Crystal  System  Theory  Remark  Result
CH3OH* → CH3O* + H* on Mo(110) precovered with 8.9 Cl/nm²  1.12 nm² surface supercell  harmonic transition-state theory on RPBE//rev-vdW-DF2  the layer rearranges into a higher form than its reference, and a lower one may exist  300 °C reverse rate constant per site at unit coverages, log10(k/s⁻¹) 3.8
surface reaction SiH2I2_ad → SiHI2_ad + H_ad on Si-terminated CoSi2(111) in the presence of 6.3 coadsorbed I per nm²  1.12 nm² surface supercell  harmonic transition-state theory on r2SCAN+rVV10//rev-vdW-DF2  the same calculation in rev-vdW-DF2 missed its lab check on clean surfaces' barriers; the layer rearranges into a lower form than its reference; the layer has a lower arrangement that the search missed  300 °C reverse rate constant per site at unit coverages, log10(k/s⁻¹) 4.5
cleavage of the bond between Al and one CH3CH(CH2)CH3 ligand in Al(CH3CH(CH2)CH3)2(Me-amd)* yielding Al(CH3CH(CH2)CH3)(Me-amd)* and CH3CH(CH2)CH3* on the Al/Ru termination of RuAl(110)  Me-amd: N,N'-dimethylacetamidinate  harmonic transition-state theory on RPBE//rev-vdW-DF2  -  300 °C reverse rate constant per site at unit coverages, log10(k/s⁻¹) -1.7; base-10 logarithm of the reactive sticking coefficient at 300 °C -16.8
formation of Mo(CO)3* and NH* from Mo(NH)(CO)3* on the Mo/N-terminated (001) facet of β-phase Mo2N  -  harmonic transition-state theory on r2SCAN+rVV10//rev-vdW-DF2  the same calculation in rev-vdW-DF2 missed its lab check on barriers; a ligand is bound by another atom than usual  300 °C reverse rate constant per site at unit coverages, log10(k/s⁻¹) 9.1
splitting of surface-bound SiH2I2 into surface-bound SiHI2 and H on the Co/Si-terminated (100) face of CoSi already carrying 3.4 CO adsorbates per square nanometer  1.17 nm² surface supercell  harmonic transition-state theory on rev-vdW-DF2  this method missed its lab check on clean surfaces' barriers  300 °C reverse rate constant per site at unit coverages, log10(k/s⁻¹) 11.0; log10 of the reactive sticking coefficient at 300 °C, neglecting site blocking by the layer 0.0
elementary step Si2H6* → SiH3SiH2* + H* on tetragonal WSi2(112) (Si termination) with N(CH3)2 pre-adsorbed at 4.0 per nm²  1.24 nm² surface supercell  harmonic transition-state theory on RPBE//rev-vdW-DF2  -  300 °C reverse rate constant per site at unit coverages, log10(k/s⁻¹) 1.0; log10 of the reactive sticking coefficient at 300 °C, neglecting site blocking by the layer -17.8
the reaction SiH3Cl* → SiH2Cl* + H* on Si-terminated MnP-type RhSi(011) (axes b < a < c) precovered with 4.4 PF3 per nm²  1.58 nm² cell  harmonic transition-state theory on RPBE//rev-vdW-DF2  -  300 °C reverse rate constant per site at unit coverages, log10(k/s⁻¹) 10.8
reaction of adsorbed Al(CH3)3 with adsorbed RuF5 to form adsorbed Al(CH3)3F and RuF4 on Ru(0001)  -  harmonic transition-state theory on r2SCAN+rVV10//rev-vdW-DF2  the same calculation in rev-vdW-DF2 missed its lab check on barriers; a bond is so stretched that an adsorbate may be little more than its pieces; a pose with a barely broken bond is lower; a lower path, on which other bonds change too, may exist; the barrier may be far too high, as the top wasn't joined to the reactant; no saddle, as the path falls straight to the products; further bonds break past the saddle  300 °C reverse rate constant per site at unit coverages, log10(k/s⁻¹) -8.6
breakup of surface-bound SiBrCl into an adsorbed SiBr fragment and one chlorine adatom on the scandium/silicon-terminated (010) face of ScSi (c the shortest axis, b the longest)  -  harmonic transition-state theory on rev-vdW-DF2  this method missed its lab check on barriers; an adsorbate has partly split; the barrier may be far too high, as the path may not begin at the reactant's lowest pose; the saddle is mainly another motion than the bond's breaking  300 °C reverse rate constant per site at unit coverages, log10(k/s⁻¹) -3.9
the reaction Ir(MeCp)(cod)* + O* → Ir(cyclo[C(CH2)CHCHCHCH])(cod)* + OH* on Ir(100)  cod: 1,5-cyclooctadiene  harmonic transition-state theory on r2SCAN+rVV10//rev-vdW-DF2  the same calculation in rev-vdW-DF2 missed its lab check on barriers; an adsorbate's ring lies on the surface, and has nearly left its metal  300 °C reverse rate constant per site at unit coverages, log10(k/s⁻¹) -24.8
SiH3SiH* → SiH3* + SiH* on the Ni/Si-terminated NiSi(010) surface (b < a < c)  -  harmonic transition-state theory on RPBE//rev-vdW-DF2  a pose with a barely broken bond is lower; the saddle has no imaginary mode on a rigid slab; the saddle is mainly another motion than the bond's breaking  300 °C reverse rate constant per site at unit coverages, log10(k/s⁻¹) 7.7
N2O* dissociation to N2* + O* on CH2CHCH2/Rh(111) with 3.0 CH2CHCH2 species/nm²  1.01 nm² surface supercell  harmonic transition-state theory on rev-vdW-DF2  this method missed its lab check on clean surfaces' barriers; no saddle was found on the path  300 °C reverse rate constant per site at unit coverages, log10(k/s⁻¹) -7.4; log10 of the reactive sticking coefficient at 300 °C, neglecting site blocking by the layer 0.0
SiH4* scission to SiH3* + H* on Si-terminated IrSi (011) (axis convention b < a < c) precovered by 7.6 Si nm⁻²  1.57 nm² surface supercell  harmonic transition-state theory on RPBE//rev-vdW-DF2  -  300 °C reverse rate constant per site at unit coverages, log10(k/s⁻¹) 1.9; base-10 logarithm of the reactive sticking coefficient at 300 °C -6.8
reaction Ti(N(CH3)2)3(Cp)* → Ti(cyclo[CCHCHCHCH])(N(CH3)2)3* + H* on Si/Ti-terminated C54-TiSi2(131) (axes a < b < c)  -  harmonic transition-state theory on RPBE//rev-vdW-DF2  an adsorbate's ring lies on the surface, and has nearly left its metal; the barrier may be too low, as DFT didn't follow the whole path  300 °C reverse rate constant per site at unit coverages, log10(k/s⁻¹) 11.0
the reaction Ni(dmap)2* → Ni(CH3N(CH3)CH2C(CH3)O)(dmap)* + H* on Al/Ni-terminated NiAl(110) precovered with 4.9 Al(CH3) per nm²  1.64 nm² cell, dmap: 1-dimethylamino-2-propoxide  harmonic transition-state theory on optB88-vdW//rev-vdW-DF2  the same calculation in rev-vdW-DF2 missed its lab check on clean surfaces' barriers; close to its periodic image, so may depend on the cell's size; the barrier may be too high, as the path starts above the reactants' lowest state  300 °C reverse rate constant per site at unit coverages, log10(k/s⁻¹) 9.6
reaction Si2H6* + F* → SiH3SiH2* + HF* on Ru/Si-terminated CsCl-type RuSi(110) precovered with 12.3 F per nm²  0.97 nm² surface supercell  harmonic transition-state theory on r2SCAN+rVV10//rev-vdW-DF2  the same calculation in rev-vdW-DF2 missed its lab check on clean surfaces' barriers; the surface itself rearranges; the layer rearranges into a lower form than its reference; a pose with a barely broken bond is lower; an adsorbate has partly split; an adsorbed state may be short-lived; the layer has a lower arrangement that the search missed; may include a further rebuilding of the surface; only an estimate, as no saddle converged  300 °C reverse rate constant per site at unit coverages, log10(k/s⁻¹) -0.8